DFT results

[RPBE//r²SCAN+rVV10] amorphous InGaZnO4 (6.9 OH/nm²), etch step *In + *OH + HF(g) + NH3(g) → *In-F + H2O(g) + NH3(g) (HF turning OH into H2O, with NH3 as the proton's relay, with its F going to In), simulation cell with a 1.16 nm² cross-section parallel to the surface (remark: not checked against measurements; a barrierless path may exist; a higher saddle may lie on the way; one patch of a glass that a learned potential made; the saddle covers only a later part of the step; the saddle covers only part of the step; the surface is metastable, as it has a lower form): barrier for the reverse step, starting from the adsorbed products = -0.04 eV